Relaxed structures from a DFT study of N on O's site next to a vacancy of O in Al2O3 (R-3c)

They can include metastable forms and reference structures, such as a clean host or a free molecule. Learned potentials proposed many of the starting structures, and made any amorphous part.

A periodic cell (Al76NO112, charge +1), relaxed in HSE06:
189
Lattice="4.7596 10.9917 -4.3321 7.1393 -9.6178 -4.3321 -11.8989 -1.374 -4.3321" pbc="T T T"
Al -0.003 -0.031 -11.05
Al 0.003 -2.75 -10.595
Al -2.385 1.38 -10.592
Al 2.39 1.366 -10.581
O -3.109 -5.335 -9.768
O -0.915 -4.114 -9.753
O 1.655 -2.858 -9.755
O -3.097 -2.837 -9.751
O -3.302 0.01 -9.753
O -0.728 1.267 -9.76
O 4.037 1.257 -9.751
O -3.114 2.86 -9.758
O -3.115 5.386 -9.753
O -0.727 -1.26 -9.748
O 4.036 -1.266 -9.749
O 1.461 -0.006 -9.737
O 6.22 -0.006 -9.748
O 1.646 2.849 -9.75
O -0.951 4.116 -9.724
Al -0.006 -5.502 -8.912
Al -2.381 -1.352 -8.902
Al 2.389 -1.373 -8.908
Al 7.143 -1.377 -8.906
Al -4.762 2.749 -8.914
Al 0 2.746 -8.907
Al 4.749 2.749 -8.912
Al -2.375 6.867 -8.915
Al -4.64 -5.307 -8.735
Al 2.347 -4.105 -8.456
Al -2.322 -4.075 -8.421
Al -4.761 0.008 -8.423
Al 0.008 -0.002 -8.417
Al 4.767 -0.001 -8.428
Al 9.518 0.011 -8.421
Al -2.382 4.117 -8.426
Al 2.38 4.124 -8.448
Al -4.757 8.236 -8.423
Al -4.688 -8.319 -8.26
O -3.809 -9.691 -7.567
O -1.66 -8.377 -7.601
O -6.423 -8.332 -7.622
O 0.699 -6.768 -7.596
N -4.096 -6.722 -7.646
O -6.256 -5.46 -7.608
O -1.446 -5.475 -7.589
O 3.227 -5.529 -7.649
O 0.726 -4.232 -7.587
O -3.971 -4.128 -7.551
O 3.116 -2.65 -7.585
O -6.404 -2.629 -7.585
O -1.631 -2.607 -7.578
O 7.863 -2.633 -7.585
O 0.932 -1.378 -7.581
O 5.687 -1.379 -7.576
O 10.441 -1.368 -7.585
O -3.831 -1.348 -7.572
O -6.417 -0.107 -7.587
O -1.643 -0.099 -7.578
O 3.119 -0.12 -7.583
O 7.869 -0.106 -7.585
O -4.034 1.491 -7.579
O 0.728 1.482 -7.577
O 5.491 1.486 -7.587
O 10.259 1.505 -7.594
O -6.226 2.746 -7.587
O -1.459 2.744 -7.572
O 3.3 2.746 -7.586
O 8.062 2.756 -7.595
O -4.032 4.006 -7.584
O 0.728 4.005 -7.58
O 5.482 4.01 -7.587
O -6.417 5.605 -7.587
O -1.653 5.604 -7.576
O 3.105 5.607 -7.575
O -3.835 6.865 -7.587
O 0.921 6.871 -7.565
O -6.408 8.121 -7.58
O -1.647 8.127 -7.582
O -4.019 9.716 -7.589
O 5.475 -4.269 -7.531
Al -2.424 -6.863 -6.805
Al 2.303 -6.911 -6.752
Al 2.385 1.368 -6.756
Al -4.764 5.493 -6.759
Al -7.139 -6.85 -6.747
Al -4.757 -2.716 -6.714
Al 0.01 -2.746 -6.735
Al 4.765 -2.736 -6.734
Al 9.518 -2.737 -6.746
Al -7.155 1.378 -6.749
Al -2.382 1.374 -6.741
Al 7.14 1.379 -6.744
Al 0.001 5.491 -6.743
Al 4.753 5.494 -6.741
Al -2.377 9.613 -6.745
Al 4.511 -5.479 -6.415
Al 2.382 -9.63 -6.257
Al -0.027 -5.493 -6.26
Al -7.143 -1.375 -6.266
Al -2.376 -1.368 -6.252
Al 2.384 -1.382 -6.266
Al 7.152 -1.367 -6.262
Al -4.772 2.744 -6.267
Al 0.006 2.742 -6.267
Al 4.762 2.747 -6.268
Al -2.379 6.872 -6.268
Al 2.377 6.865 -6.253
Al 7.133 6.868 -6.255
Al -4.748 -5.543 -6.227
Al -9.543 2.768 -6.239
O 4.038 -9.715 -5.418
O 1.651 -8.135 -5.422
O 6.413 -8.011 -5.422
O -0.929 -6.876 -5.429
O 3.837 -6.843 -5.434
O -3.103 -5.601 -5.394
O 1.642 -5.614 -5.43
O -5.481 -4.018 -5.418
O -0.732 -4.003 -5.413
O 4.026 -4.039 -5.434
O 1.46 -2.751 -5.418
O 6.238 -2.777 -5.41
O -8.065 -2.75 -5.424
O -3.299 -2.728 -5.392
O -10.257 -1.48 -5.422
O -5.495 -1.483 -5.413
O -0.727 -1.483 -5.411
O 4.043 -1.503 -5.418
O -7.88 0.112 -5.432
O -3.104 0.119 -5.406
O 1.662 0.104 -5.429
O 6.417 0.109 -5.417
O -10.504 1.384 -5.447
O -5.692 1.374 -5.418
O -0.919 1.384 -5.389
O 3.843 1.368 -5.423
O -7.888 2.634 -5.422
O -3.106 2.632 -5.41
O 1.647 2.635 -5.405
O 6.411 2.635 -5.421
O -5.501 4.236 -5.434
O -0.727 4.226 -5.407
O 4.033 4.229 -5.418
O -3.303 5.497 -5.42
O 1.45 5.484 -5.398
O 6.212 5.495 -5.418
O -0.738 6.744 -5.399
O 4.026 6.756 -5.412
O 1.653 8.36 -5.413
O 6.407 8.358 -5.418
O 3.837 9.63 -5.407
Al 4.753 -8.221 -4.578
Al -2.382 -4.118 -4.566
Al 2.361 -4.127 -4.565
Al -9.51 -0.012 -4.58
Al -4.766 0 -4.575
Al 0.011 -0.018 -4.589
Al 4.774 -0.002 -4.576
Al -2.382 4.124 -4.647
Al 2.395 4.117 -4.58
Al 4.758 8.24 -4.572
Al 2.366 -6.863 -4.088
Al -4.756 -2.752 -4.083
Al -0.007 -2.755 -4.088
Al 4.744 -2.734 -4.084
Al -7.153 1.362 -4.103
Al -2.386 1.366 -4.088
Al 2.412 1.357 -4.123
Al -0.006 5.497 -4.087
Al 4.754 5.494 -4.094
O 3.101 -5.382 -3.256
O 0.917 -4.127 -3.251
O 3.096 -2.861 -3.261
O -6.217 -0.001 -3.253
O 3.307 -0.01 -3.261
O 0.76 1.2 -3.282
O 3.082 2.86 -3.254
O 3.089 5.376 -3.254
O -1.651 -2.857 -3.241
O -4.032 -1.257 -3.244
O 0.724 -1.275 -3.248
O -1.449 0.015 -3.227
O -4.035 1.265 -3.249
O -1.642 2.891 -3.185
O 0.853 4.122 -3.183
Al 0.071 2.62 -2.513
Al -2.384 -1.377 -2.404
Al 2.379 -1.38 -2.412
Al 0 -0.028 -1.926

A periodic cell (Al76NO112, charge +2, net moment 1 μB), relaxed in HSE06:
189
Lattice="4.7596 10.9917 -4.3321 7.1393 -9.6178 -4.3321 -11.8989 -1.374 -4.3321" pbc="T T T"
Al -0.011 -0.006 -11.071
Al 0.016 -2.741 -10.591
Al -2.405 1.381 -10.552
Al 2.386 1.372 -10.516
O -3.085 -5.401 -9.769
O -0.923 -4.117 -9.761
O -3.11 -2.862 -9.752
O -0.728 -1.258 -9.752
O 1.451 0.005 -9.752
O -0.724 1.27 -9.762
O 1.643 2.859 -9.761
O -0.92 4.125 -9.752
O 1.657 -2.859 -9.746
O 4.042 -1.268 -9.733
O -3.307 -0.002 -9.741
O 6.221 0.003 -9.744
O 4.036 1.265 -9.748
O -3.122 2.867 -9.717
O -3.114 5.39 -9.741
Al -4.738 -5.488 -8.92
Al 0.008 -5.48 -8.892
Al -2.379 -1.371 -8.904
Al 2.384 -1.379 -8.9
Al 7.145 -1.368 -8.908
Al -4.769 2.744 -8.897
Al 4.767 2.749 -8.904
Al -0.008 2.753 -8.901
Al -2.367 6.866 -8.898
Al -2.365 -4.117 -8.422
Al 2.381 -4.12 -8.415
Al -4.763 -0.004 -8.421
Al -0.002 -0.002 -8.42
Al 4.764 -0.006 -8.409
Al 9.515 0.012 -8.438
Al -2.391 4.119 -8.404
Al 2.379 4.122 -8.428
Al -4.76 8.164 -8.414
Al -4.919 -8.214 -8.286
O -3.833 -9.595 -7.649
O -1.684 -8.382 -7.641
O -4 -6.8 -7.645
O 0.721 -6.761 -7.586
O -6.201 -5.519 -7.591
O -1.456 -5.501 -7.591
O 3.303 -5.499 -7.575
O -4.023 -4.254 -7.593
O 5.499 -4.255 -7.568
O 0.728 -4.235 -7.582
O -6.407 -2.643 -7.582
O -1.648 -2.634 -7.588
O 3.112 -2.64 -7.576
O 7.873 -2.632 -7.584
O -3.837 -1.38 -7.585
O 0.927 -1.372 -7.584
O 5.688 -1.379 -7.577
O 10.451 -1.34 -7.593
O -6.417 -0.116 -7.575
O -1.653 -0.109 -7.585
O 3.11 -0.111 -7.581
O 7.87 -0.111 -7.582
O -4.045 1.483 -7.573
O 0.728 1.488 -7.586
O 5.484 1.485 -7.578
O 10.243 1.5 -7.581
O -1.459 2.748 -7.578
O 3.299 2.748 -7.587
O 8.045 2.745 -7.573
O -6.234 2.755 -7.581
O -4.041 4.006 -7.569
O 0.728 4.009 -7.582
O 5.483 4.012 -7.588
O -6.405 5.623 -7.588
O -1.648 5.598 -7.574
O 3.106 5.607 -7.592
O -3.827 6.845 -7.573
O 0.926 6.868 -7.587
O -6.406 8.141 -7.586
O -1.644 8.12 -7.576
O -6.492 -8.336 -7.514
O -4.026 9.656 -7.522
Al 9.519 -2.659 -6.754
Al 4.758 5.503 -6.76
Al -2.373 -6.872 -6.746
Al 2.375 -6.874 -6.739
Al -7.176 -6.839 -6.699
Al -4.754 -2.753 -6.744
Al 0.003 -2.747 -6.743
Al 4.761 -2.75 -6.738
Al -7.124 1.365 -6.741
Al -2.388 1.372 -6.749
Al 2.38 1.373 -6.749
Al 7.132 1.37 -6.735
Al -4.762 5.486 -6.728
Al 0.003 5.498 -6.748
Al -2.351 9.595 -6.712
Al -9.361 2.966 -6.418
Al 2.381 -9.616 -6.261
Al -4.767 -5.487 -6.252
Al 0.002 -5.495 -6.253
Al 4.743 -5.49 -6.251
Al -7.132 -1.389 -6.268
Al -2.383 -1.378 -6.263
Al 2.383 -1.376 -6.256
Al 7.129 -1.368 -6.259
Al -4.764 2.749 -6.256
Al -0.005 2.746 -6.267
Al 4.766 2.747 -6.264
Al 2.383 6.883 -6.272
Al 7.13 6.874 -6.261
Al -2.377 6.861 -6.248
O 4.033 -9.726 -5.42
O 1.657 -8.13 -5.418
O -0.927 -6.885 -5.435
O 3.859 -6.874 -5.405
O -3.112 -5.619 -5.434
O 1.657 -5.611 -5.417
O 6.488 -5.642 -5.441
O -5.488 -4.011 -5.42
O -0.729 -4.012 -5.421
O 4.042 -4.017 -5.407
O -3.305 -2.753 -5.424
O 6.225 -2.757 -5.419
O -8.064 -2.749 -5.405
O 1.458 -2.746 -5.416
O -10.231 -1.467 -5.417
O -5.494 -1.489 -5.416
O -0.729 -1.487 -5.423
O 4.036 -1.49 -5.416
O -7.902 0.104 -5.409
O -3.115 0.108 -5.419
O 1.654 0.12 -5.418
O 6.407 0.112 -5.414
O -5.706 1.37 -5.415
O -0.922 1.377 -5.414
O 3.835 1.387 -5.403
O -7.891 2.646 -5.423
O -3.114 2.63 -5.416
O 1.652 2.642 -5.417
O 6.406 2.635 -5.411
O -5.492 4.232 -5.411
O -0.718 4.221 -5.386
O 4.036 4.234 -5.424
O -3.302 5.493 -5.407
O 1.453 5.498 -5.42
O 6.217 5.498 -5.418
O -0.725 6.753 -5.41
O 4.039 6.768 -5.438
O 1.655 8.36 -5.42
O 6.408 8.365 -5.419
O 3.843 9.627 -5.431
N 6.537 -8.091 -5.347
Al 2.388 4.129 -4.657
Al -2.38 -4.124 -4.585
Al 2.378 -4.119 -4.573
Al -4.77 -0.011 -4.575
Al -0.001 -0.005 -4.608
Al 4.76 -0.006 -4.578
Al -2.396 4.122 -4.584
Al 4.748 8.254 -4.585
Al 4.72 -8.264 -4.532
Al -9.399 -0.202 -4.425
Al 2.374 -6.864 -4.085
Al 4.768 -2.755 -4.091
Al -4.755 -2.749 -4.093
Al 0 -2.746 -4.099
Al -2.407 1.348 -4.117
Al -7.13 1.376 -4.091
Al 2.398 1.377 -4.104
Al -0.005 5.518 -4.099
Al 4.794 5.523 -4.126
O 0.923 -4.113 -3.254
O -1.651 -2.853 -3.26
O -4.031 -1.259 -3.252
O 0.743 -1.243 -3.26
O -6.233 -0.008 -3.251
O -1.443 0.013 -3.26
O 3.307 0.004 -3.251
O -4.043 1.258 -3.255
O 3.127 5.473 -3.32
O 3.096 -5.378 -3.242
O 3.117 -2.861 -3.248
O 0.766 1.313 -3.243
O -1.692 2.833 -3.247
O 3.086 2.889 -3.195
O 0.968 4.12 -3.201
Al -0.07 2.779 -2.566
Al -2.376 -1.37 -2.417
Al 2.398 -1.377 -2.417
Al 0.02 -0.022 -1.973

A periodic cell (Al76NO112, net moment 1 μB), relaxed in HSE06:
189
Lattice="4.7596 10.9917 -4.3321 7.1393 -9.6178 -4.3321 -11.8989 -1.374 -4.3321" pbc="T T T"
Al -0.001 0.002 -11.076
Al 0.003 -2.743 -10.592
Al -2.391 1.378 -10.601
Al 2.38 1.373 -10.561
O -3.096 -5.386 -9.754
O -0.921 -4.12 -9.752
O -0.727 1.264 -9.751
O -3.107 -2.86 -9.749
O 1.652 -2.859 -9.748
O -0.726 -1.263 -9.746
O 4.036 -1.263 -9.744
O -3.305 0.001 -9.746
O 1.459 -0.003 -9.742
O 6.22 0.001 -9.748
O 4.035 1.265 -9.748
O -3.116 2.863 -9.733
O 1.653 2.863 -9.745
O -0.92 4.127 -9.743
O -3.111 5.386 -9.744
Al -4.752 -5.493 -8.913
Al 0.002 -5.491 -8.903
Al -2.379 -1.37 -8.907
Al 2.383 -1.375 -8.902
Al 7.145 -1.374 -8.907
Al -4.763 2.746 -8.906
Al -0.004 2.749 -8.905
Al 4.766 2.752 -8.907
Al -2.37 6.867 -8.903
Al -4.853 -8.273 -8.38
Al -2.373 -4.12 -8.424
Al 2.376 -4.117 -8.422
Al -4.758 -0.001 -8.428
Al 0 0 -8.425
Al 4.763 0 -8.422
Al 9.523 0.012 -8.429
Al -2.385 4.119 -8.418
Al 2.379 4.12 -8.428
Al -4.752 8.221 -8.425
O -3.798 -9.602 -7.558
O -1.649 -8.358 -7.6
O -4.021 -6.791 -7.618
O 0.728 -6.756 -7.585
O -6.213 -5.495 -7.574
O -1.457 -5.498 -7.586
O 3.29 -5.484 -7.583
O -4.025 -4.245 -7.585
O 0.725 -4.231 -7.583
O 5.483 -4.227 -7.584
O -6.405 -2.638 -7.582
O -1.65 -2.635 -7.583
O 3.109 -2.633 -7.581
O 7.869 -2.641 -7.579
O -3.836 -1.377 -7.584
O 0.924 -1.374 -7.582
O 5.685 -1.372 -7.582
O 10.444 -1.368 -7.583
O -6.409 -0.113 -7.581
O -1.652 -0.111 -7.584
O 3.112 -0.11 -7.584
O 7.87 -0.115 -7.583
O -4.037 1.484 -7.583
O 0.729 1.487 -7.585
O 5.489 1.486 -7.583
O 10.247 1.485 -7.568
O -6.223 2.748 -7.583
O -1.458 2.749 -7.582
O 3.305 2.747 -7.586
O 8.06 2.744 -7.585
O -4.037 4.011 -7.58
O 0.729 4.011 -7.582
O 5.49 4.01 -7.585
O -6.411 5.61 -7.584
O -1.651 5.605 -7.579
O 3.107 5.605 -7.585
O -3.832 6.864 -7.579
O 0.925 6.865 -7.582
O -6.406 8.135 -7.583
O -1.644 8.128 -7.579
O -4.019 9.71 -7.567
O -6.45 -8.335 -7.532
Al -7.155 -6.854 -6.721
Al -2.382 -6.874 -6.75
Al 2.381 -6.864 -6.738
Al -4.754 -2.751 -6.741
Al 0 -2.745 -6.736
Al 4.761 -2.743 -6.738
Al 9.52 -2.726 -6.743
Al -7.134 1.368 -6.739
Al -2.384 1.375 -6.744
Al 2.38 1.373 -6.744
Al 7.144 1.377 -6.746
Al -4.761 5.495 -6.737
Al 0 5.494 -6.737
Al 4.76 5.496 -6.747
Al -2.367 9.613 -6.732
Al 2.387 -9.616 -6.258
Al -4.763 -5.497 -6.26
Al -0.001 -5.495 -6.257
Al 4.758 -5.483 -6.255
Al -7.135 -1.383 -6.262
Al -2.377 -1.373 -6.258
Al 2.379 -1.373 -6.257
Al 7.138 -1.37 -6.259
Al -4.764 2.749 -6.262
Al -0.002 2.746 -6.26
Al 4.763 2.747 -6.263
Al -9.482 2.802 -6.313
Al -2.377 6.868 -6.255
Al 2.379 6.874 -6.26
Al 7.135 6.872 -6.259
O 4.034 -9.733 -5.421
O 1.653 -8.131 -5.42
N 6.512 -8.069 -5.408
O -0.924 -6.873 -5.424
O 3.83 -6.854 -5.418
O -3.11 -5.612 -5.427
O 1.646 -5.605 -5.415
O 6.433 -5.56 -5.431
O -5.482 -4.011 -5.415
O -0.729 -4.01 -5.417
O 4.031 -4.004 -5.412
O -8.049 -2.758 -5.415
O -3.3 -2.75 -5.419
O 1.458 -2.747 -5.415
O 6.219 -2.739 -5.413
O -10.206 -1.495 -5.412
O -5.487 -1.488 -5.416
O -0.725 -1.485 -5.417
O 4.032 -1.484 -5.417
O -7.871 0.108 -5.413
O -3.115 0.111 -5.423
O 1.655 0.112 -5.424
O 6.41 0.114 -5.417
O -5.688 1.373 -5.417
O -0.925 1.376 -5.421
O 3.84 1.377 -5.414
O -7.87 2.639 -5.422
O -3.118 2.635 -5.428
O 1.656 2.64 -5.428
O 6.408 2.636 -5.416
O -5.492 4.235 -5.418
O -0.726 4.233 -5.412
O 4.031 4.231 -5.418
O -3.305 5.497 -5.418
O 1.456 5.492 -5.41
O 6.214 5.496 -5.416
O -0.726 6.756 -5.414
O 4.03 6.755 -5.418
O 1.651 8.353 -5.416
O 6.413 8.353 -5.413
O 3.839 9.606 -5.421
Al 4.814 -8.236 -4.624
Al -2.378 -4.124 -4.577
Al 2.377 -4.122 -4.572
Al -4.761 -0.004 -4.573
Al 0.004 0.005 -4.562
Al 4.762 -0.001 -4.575
Al -2.393 4.123 -4.581
Al 2.38 4.115 -4.598
Al 4.756 8.246 -4.579
Al -9.48 -0.066 -4.511
Al 2.393 -6.876 -4.092
Al -4.754 -2.748 -4.091
Al 0.001 -2.739 -4.089
Al 4.763 -2.749 -4.091
Al -7.131 1.377 -4.095
Al -2.39 1.365 -4.104
Al 2.387 1.371 -4.1
Al -0.004 5.491 -4.084
Al 4.765 5.5 -4.102
O -1.651 -2.862 -3.253
O -4.028 -1.262 -3.252
O -6.218 -0.002 -3.252
O -1.457 0 -3.272
O 3.312 -0.002 -3.253
O -4.036 1.263 -3.254
O 0.759 1.278 -3.281
O -1.695 2.881 -3.292
O 3.106 5.395 -3.263
O 3.102 -5.378 -3.245
O 0.92 -4.117 -3.249
O 3.11 -2.859 -3.249
O 0.734 -1.255 -3.245
O 3.106 2.862 -3.238
O 0.923 4.091 -3.222
Al -2.366 -1.365 -2.411
Al 2.383 -1.372 -2.411
Al -0.099 2.71 -2.45
Al 0.012 0.034 -1.887

A periodic cell (Al76NO112, charge -1), relaxed in HSE06:
189
Lattice="4.7596 10.9917 -4.3321 7.1393 -9.6178 -4.3321 -11.8989 -1.374 -4.3321" pbc="T T T"
Al 0.001 -0.001 -11.075
Al 0.001 -2.749 -10.594
Al -2.374 1.373 -10.588
Al 2.381 1.374 -10.591
O -3.104 -2.862 -9.752
O 1.652 -2.859 -9.75
O -0.724 -1.267 -9.761
O -3.302 0 -9.753
O 1.464 -0.005 -9.755
O -0.718 1.266 -9.758
O -3.11 2.861 -9.752
O -3.109 -5.384 -9.748
O -0.921 -4.123 -9.75
O 4.034 -1.263 -9.749
O 6.215 0.001 -9.744
O 4.03 1.263 -9.747
O 1.654 2.857 -9.748
O -0.923 4.115 -9.74
O -3.108 5.382 -9.747
Al -4.758 -5.498 -8.902
Al -0.002 -5.497 -8.904
Al -2.373 -1.373 -8.892
Al 2.385 -1.375 -8.905
Al 7.141 -1.374 -8.908
Al -4.766 2.748 -8.908
Al 0.005 2.744 -8.874
Al 4.757 2.75 -8.904
Al -2.377 6.864 -8.904
Al -4.759 -8.247 -8.427
Al -2.38 -4.117 -8.421
Al 2.38 -4.121 -8.423
Al -4.757 -0.003 -8.423
Al 0.007 -0.003 -8.435
Al 4.763 0.001 -8.427
Al 9.52 0.001 -8.431
Al -2.38 4.108 -8.414
Al 2.372 4.119 -8.42
Al -4.757 8.244 -8.428
O -3.833 -9.619 -7.584
O -6.409 -8.355 -7.582
O -1.648 -8.356 -7.582
O -4.032 -6.762 -7.581
O 0.722 -6.752 -7.577
O -6.217 -5.5 -7.58
O -1.461 -5.494 -7.58
O 3.299 -5.486 -7.569
O -4.033 -4.239 -7.583
O 0.728 -4.23 -7.582
O 5.491 -4.235 -7.578
O -6.408 -2.639 -7.584
O -1.65 -2.639 -7.582
O 3.114 -2.635 -7.582
O 7.869 -2.637 -7.581
O -3.842 -1.389 -7.609
O 0.933 -1.377 -7.589
O 5.684 -1.375 -7.582
O 10.442 -1.375 -7.585
O -6.408 -0.111 -7.58
O -1.627 -0.114 -7.625
O 3.115 -0.111 -7.583
O 7.869 -0.113 -7.583
O -4.056 1.509 -7.615
O 0.741 1.472 -7.591
O 5.489 1.487 -7.583
O 10.249 1.486 -7.584
O -1.469 2.718 -7.572
O 3.307 2.749 -7.582
O 8.064 2.749 -7.58
O -6.227 2.757 -7.584
O -4.037 4.019 -7.587
O 0.73 3.996 -7.587
O 5.487 4.015 -7.579
O -6.411 5.61 -7.583
O -1.652 5.597 -7.575
O 3.109 5.609 -7.583
O -3.835 6.87 -7.582
O 0.922 6.86 -7.577
O -6.408 8.132 -7.587
O -1.65 8.124 -7.579
O -4.028 9.728 -7.583
Al -7.139 -6.873 -6.733
Al -2.38 -6.872 -6.737
Al 2.371 -6.86 -6.727
Al -4.751 -2.745 -6.738
Al -0.004 -2.74 -6.739
Al 4.761 -2.748 -6.737
Al 9.52 -2.746 -6.738
Al -2.429 1.325 -6.736
Al -7.137 1.379 -6.736
Al 2.381 1.376 -6.738
Al 7.141 1.375 -6.739
Al -4.758 5.498 -6.738
Al 0.007 5.459 -6.74
Al 4.759 5.504 -6.742
Al -2.375 9.618 -6.743
Al 2.375 -9.612 -6.273
Al -4.76 -5.501 -6.252
Al -0.004 -5.489 -6.257
Al 4.757 -5.498 -6.258
Al -7.136 -1.377 -6.256
Al 2.38 -1.372 -6.256
Al 7.143 -1.373 -6.258
Al -9.521 2.747 -6.259
Al -4.753 2.75 -6.255
Al 4.76 2.75 -6.259
Al -2.372 6.867 -6.257
Al 2.374 6.873 -6.262
Al 7.141 6.872 -6.258
Al -2.384 -1.342 -6.217
Al -0.06 2.632 -6.173
O 4.029 -9.729 -5.413
O 1.644 -8.129 -5.403
O 6.416 -8.13 -5.413
O -0.923 -6.867 -5.414
O 3.837 -6.862 -5.403
O -3.107 -5.611 -5.417
O 1.648 -5.605 -5.411
O 6.41 -5.607 -5.417
O -5.491 -4.021 -5.414
O -0.726 -4.006 -5.415
O 4.034 -4.009 -5.412
O -8.061 -2.752 -5.416
O -3.307 -2.77 -5.418
O 1.47 -2.75 -5.418
O 6.219 -2.749 -5.415
O -10.243 -1.485 -5.415
O -5.498 -1.503 -5.414
O -0.696 -1.483 -5.424
O 4.035 -1.486 -5.416
O -7.87 0.111 -5.418
O 1.665 0.116 -5.417
O 6.409 0.112 -5.422
N -3.06 0.151 -5.414
O -10.441 1.377 -5.412
O -5.701 1.391 -5.415
O 3.846 1.375 -5.415
O -7.876 2.641 -5.413
O 1.665 2.633 -5.416
O 6.406 2.637 -5.424
O -3.104 2.691 -5.419
O -5.49 4.239 -5.414
O -0.722 4.225 -5.408
O 4.03 4.237 -5.417
O -3.302 5.506 -5.41
O 1.461 5.493 -5.415
O 6.215 5.499 -5.419
O -0.726 6.752 -5.412
O 4.029 6.761 -5.418
O 1.653 8.354 -5.412
O 6.413 8.354 -5.413
O 3.838 9.618 -5.415
Al -0.058 0.106 -4.65
Al 4.762 -8.244 -4.576
Al -2.376 -4.122 -4.575
Al 2.378 -4.119 -4.571
Al -9.517 0.001 -4.575
Al -4.715 0.003 -4.62
Al 4.763 0 -4.572
Al -2.375 4.125 -4.571
Al 2.379 4.118 -4.576
Al 4.759 8.248 -4.577
Al 2.379 -6.871 -4.087
Al -4.755 -2.748 -4.089
Al 0.009 -2.712 -4.094
Al 4.762 -2.749 -4.09
Al -2.439 1.347 -4.099
Al -7.129 1.369 -4.091
Al 2.383 1.371 -4.093
Al 0.002 5.494 -4.094
Al 4.756 5.499 -4.094
O 0.923 -4.113 -3.251
O -1.651 -2.853 -3.254
O -6.22 -0.004 -3.251
O -1.658 2.849 -3.257
O 3.106 5.387 -3.251
O 3.107 -5.383 -3.247
O 3.113 -2.86 -3.247
O -4.04 -1.274 -3.225
O 0.74 -1.254 -3.242
O -1.434 0.021 -3.224
O 3.31 0 -3.25
O -4.058 1.282 -3.205
O 0.745 1.276 -3.243
O 3.112 2.862 -3.249
O 0.923 4.122 -3.248
Al -2.379 -1.363 -2.418
Al 2.378 -1.371 -2.411
Al -0.007 2.744 -2.413
Al 0.008 -0.003 -1.952
